Simulation summary

Zr8N9 (space group P-3m1) by DFT-r2SCAN => formation energy -1.77 eV/atom
RbHf7N8 (space group P-6m2) by DFT-r2SCAN => formation energy -1.76 eV/atom
CsAlSi4Te10 (space group I-4) by DFT-r2SCAN => formation energy -0.32 eV/atom
AgCu3O4 (space group P2/m) by DFT-HSE06 => formation energy -0.49 eV/atom
ScBO3 (scandium orthoborate) (space group C2/c) by DFT-HSE06 => formation energy -3.16 eV/atom
Mg8Si7PoF48 (space group P-1) by DFT-r2SCAN => formation energy -3.51 eV/atom
PbHfO3 (lead hafnium oxide) (space group R3c) by DFT-r2SCAN => formation energy -2.76 eV/atom
KIr3O6 (space group P6_3/m) by DFT-r2SCAN => formation energy -0.93 eV/atom
KCu6O8 (space group Pmmm) by DFT-r2SCAN => formation energy -0.81 eV/atom
Fe4B (space group P-42_1c) by DFT-r2SCAN => formation energy 0.02 eV/atom
Rh3In6Te (space group Fmm2) by DFT-r2SCAN => formation energy -0.44 eV/atom
CoZn3 (space group Pm-3m) by r2SCAN+rVV10 => formation energy -0.02 eV/atom
ScSe3 (space group P21/m) by rev-vdW-DF2 => formation energy -0.99 eV/atom
Ca5Ga6O14 (space group Cmc2_1) by DFT-r2SCAN => formation energy -2.59 eV/atom
MnHfTi4O12 (space group Cmmm) by r2SCAN+U => formation energy -3.12 eV/atom
HfZrNi6 (space group P6_3/mmc) by DFT-r2SCAN => formation energy -0.47 eV/atom
La6Ti5TcSb5AsO36 (space group C2) by DFT-r2SCAN => formation energy -2.74 eV/atom
Na2EuInSb2 (space group Pmc2_1) by r2SCAN+rVV10 => formation energy -0.66 eV/atom
Mg3CdB16 (space group Pm) by r2SCAN+rVV10 => formation energy -0.08 eV/atom
Hg3WO5 (space group P3) by DFT-r2SCAN => formation energy -1.17 eV/atom
WB2 (space group Pmmn) by DFT-r2SCAN => formation energy -0.35 eV/atom
Sn8TeS7 (space group R3) by r2SCAN+rVV10 => formation energy -0.43 eV/atom
Cu2ZnGeTe2S2 (space group P1) by r2SCAN+rVV10 => formation energy -0.35 eV/atom
PtW7O24 (space group P-1) by r2SCAN+U => formation energy -1.92 eV/atom
Ba5Sc2Nb14O23F2 (space group I4/mmm) by DFT-r2SCAN => formation energy -2.79 eV/atom
LaB3O6 (lanthanum metaborate) (space group C2/c) by DFT-HSE06 => formation energy -2.89 eV/atom
ZnNiMnO4 (space group Imma) by r2SCAN+U => formation energy -1.69 eV/atom
Hf4CuAu3 (space group Pmm2) by DFT-PBEsol => formation energy -0.37 eV/atom
La2GeTe (space group P4_2/mmc) by r2SCAN+rVV10 => formation energy -1.48 eV/atom
BaLaPd2 (space group P4/mmm) by DFT-r2SCAN => formation energy -0.70 eV/atom
BiCu15CdZn8Ge7S32 (space group P1) by r2SCANh => formation energy -0.59 eV/atom
Mg23CdN16 (space group P1) by r2SCANh => formation energy -0.86 eV/atom